Computed values

r2SCAN meta-GGA predicts that MoPd6Ag (space group P4/mmm) has a shortest Mo–Pd distance of 2.71 Å, a minimum Pd–Pd interatomic distance of 2.71 Å and a shortest Pd–Ag distance of 2.78 Å. r2SCAN meta-GGA predicts that Fe6CoPt (space group R-3m) has a shortest Fe–Co distance of 2.43 Å, a minimum Fe–Fe interatomic distance of 2.43 Å and a shortest Fe–Pt distance of 2.54 Å. r2SCAN meta-GGA gives K3SmTb2O6 (space group C2/m) a shortest Tb–O distance of 2.32 Å, a shortest Sm–O distance of 2.36 Å and a shortest K–O distance of 2.77 Å. r2SCAN+rVV10 gives NHS2O4Cl2 (space group P21/c) a shortest N–H distance of 1.03 Å, a shortest S–O distance of 1.42 Å and a shortest S–Cl distance of 2.01 Å. r2SCAN+rVV10 predicts that LiIn5I6 (space group C2/m) has a shortest Li–I distance of 2.92 Å and a shortest In–I distance of 3.25 Å. r2SCAN+rVV10 gives K2LiSbBr6 (space group R-3) a shortest Li–Br distance of 2.71 Å, a shortest Sb–Br distance of 2.80 Å and a shortest K–Br distance of 3.25 Å. r2SCAN meta-GGA predicts that Co3Ga5 (space group P-4n2) has a shortest Co–Ga distance of 2.32 Å. r2SCAN meta-GGA predicts that Y3CoB7 (space group Cmcm) has a minimum B–B interatomic distance of 1.71 Å, a shortest Co–B distance of 2.25 Å and a shortest Y–B distance of 2.61 Å. r2SCAN meta-GGA gives scheelite-type dysprosium niobate a shortest Nb–O distance of 1.87 Å and a shortest Dy–O distance of 2.33 Å. r2SCAN meta-GGA predicts that K2SbCl3F2 (space group P212121) has a shortest Sb–F distance of 1.97 Å, a shortest Sb–Cl distance of 2.59 Å and a shortest K–F distance of 2.62 Å. r2SCAN+rVV10 predicts that ordered K0.5Na0.5AgI2 (space group I222) has a shortest Ag–I distance of 2.69 Å, a shortest Na–I distance of 3.04 Å and a shortest K–I distance of 3.57 Å. r2SCAN+rVV10 predicts that CsPu2Cl7 (space group Cmmm) has a shortest Pu–Cl distance of 2.71 Å and a shortest Cs–Cl distance of 3.70 Å. r2SCAN+rVV10 predicts that Ba2CdO2I2 (space group C2/m) has a shortest Cd–O distance of 2.05 Å, a shortest Ba–O distance of 2.57 Å and a shortest Cd–I distance of 3.35 Å. r2SCAN+rVV10 gives C11H8HgI3N3O (space group C2/m) a shortest N–H distance of 1.01 Å, a shortest C–H distance of 1.08 Å, a shortest C–O distance of 1.22 Å, a shortest C–N distance of 1.32 Å, a minimum C–C interatomic distance of 1.38 Å and a shortest C–I distance of 2.10 Å. r2SCAN meta-GGA gives Co2RuIr9 (space group P4/mmm) a shortest Co–Ir distance of 2.65 Å, a minimum Ir–Ir interatomic distance of 2.68 Å and a shortest Ru–Ir distance of 2.69 Å. r2SCAN meta-GGA predicts that Lu6Ni2Ga (space group Immm) has a minimum Ni–Ni interatomic distance of 2.33 Å, a shortest Lu–Ni distance of 2.66 Å and a shortest Lu–Ga distance of 2.92 Å. r2SCAN meta-GGA gives Li2AgRhCl6 (space group R3) a shortest Rh–Cl distance of 2.35 Å, a shortest Li–Cl distance of 2.50 Å and a shortest Ag–Cl distance of 2.63 Å. r2SCAN meta-GGA predicts that CaPd4Ga6 (space group P-6m2) has a shortest Pd–Ga distance of 2.54 Å and a shortest Ca–Ga distance of 3.22 Å. r2SCAN meta-GGA predicts that LaCrFeP2 (space group I-4m2) has a shortest Cr–P distance of 2.30 Å, a shortest Fe–P distance of 2.30 Å and a shortest La–P distance of 3.14 Å. r2SCAN+U gives Sr2CuFeO6 (space group Fm-3m) a shortest Fe–O distance of 1.88 Å, a shortest Cu–O distance of 1.95 Å and a shortest Sr–O distance of 2.71 Å. r2SCAN+rVV10 gives CsAgPuSe3 (space group Cmcm) a shortest Ag–Se distance of 2.59 Å, a shortest Pu–Se distance of 2.86 Å and a shortest Cs–Se distance of 3.59 Å. r2SCAN meta-GGA predicts that Sr2MgCu3Sb4 (space group P-4m2) has a shortest Cu–Sb distance of 2.59 Å, a shortest Mg–Sb distance of 2.81 Å and a shortest Sr–Cu distance of 3.51 Å. r2SCAN meta-GGA gives Y4Ag3Al (space group Pmm2) a shortest Ag–Al distance of 2.87 Å, a minimum Ag–Ag interatomic distance of 2.92 Å and a shortest Y–Ag distance of 3.07 Å. r2SCAN+U predicts that LiPbMnCl6 (space group P-31c) has a shortest Mn–Cl distance of 2.43 Å, a shortest Li–Cl distance of 2.54 Å and a shortest Pb–Cl distance of 2.86 Å.